Computed values

amorphous gallium zinc oxide with an atomic Ga:Zn ratio of 1:1, Ga atom (bonded to 4 O; 3.69 Å from the defect) at interstitial H (charge -1; as H on metal; nearest metals Zn at 1.6 Å, Zn at 1.8 Å, Ga at 2.8 Å, Zn at 2.9 Å and Zn at 2.9 Å)
functional: LAK on r2SCAN geometries
remark: such values missed their lab check; a learned potential made the glass; usually not the lowest form at this charge
C_Q(⁷¹Ga): -8.3 MHz

glassy Ga2O3, Ga atom (bonded to 5 O; 3.80 Å from the defect) at interstitial H (charge -1; as H on metal; nearest metals Ga at 1.5 Å, Ga at 2.4 Å, Ga at 3.1 Å, Ga at 3.2 Å and Ga at 3.3 Å)
functional: LAK on r2SCAN geometries
remark: such values missed their lab check; a learned potential made the glass; usually not the lowest form at this charge
C_Q(⁷¹Ga): -14.8 MHz

amorphous In-Ga oxide (In:Ga = 1:5), Ga atom (bonded to 4 O; 3.83 Å from the defect) at an O vacancy holding one H (charge +1; as H on metal; the missing O was bonded to 1 In and 2 Ga; nearest metals Ga at 1.7 Å, In at 2.1 Å, Ga at 2.3 Å, Ga at 3.2 Å and Ga at 3.4 Å)
functional: LAK on r2SCAN geometries
remark: such values missed their lab check; a learned potential made the glass
C_Q(⁷¹Ga): -24.7 MHz

amorphous Ga-Zn oxide (Ga:Zn = 5:1), Ga atom (bonded to 4 O; 3.51 Å from the defect) at an O vacancy holding one H (charge -1; as H on metal; the missing O was bonded to 2 Ga and 2 Zn; nearest metals Zn at 1.6 Å, Ga at 1.8 Å, Ga at 2.1 Å, Zn at 2.2 Å and Ga at 3.2 Å)
functional: HSE06 on r2SCAN geometries
remark: such values missed their lab check; a learned potential made the glass; metals trap two of the electrons
C_Q(⁷¹Ga): 16.1 MHz